{"formula": "Rb2Li3AlO4", "sg": "Ibam", "xc": "DFT-r2SCAN", "C44 [GPa]": 12.4, "C55 [GPa]": 12.6, "C66 [GPa]": 55.1}